Calculated properties

- 24R-SiC, (0001) plane strained biaxially by -0.5%: Tersoff (force field) elastic strain energy 0.968 meV per atom, average in-plane normal stress (+ tensile, − compressive) -3.022 GPa